Computed values

Q: What does DFT-r2SCAN give for Ir2 Si2 Sr1 in Fddd, #70?
A: The absorptive part ε_2 of the interband dielectric function averaged from 800 to 2500 nm is 23.

Task: estimate the DFT-r2SCAN result for La2Zn2N3 in C2/m.
Answer: stiffness matrix element C46 -4.1 GPa

Q: What does r2SCAN+U give for Mg1 Mn1 Ni1 O9 P2 in Pnma, #62?
A: The electron occupation of the 2p subshell per oxygen atom is 5.1 and the barycentre of the filled part of the O 2p band referenced to the valence band edge E_v is -3.76 eV.

Q: What does DFT-HSE06 give for K2Ni2TeO6 in C2/m?
A: The largest absolute integrated magnetization in any Ni atomic sphere is 1.71 μ_B.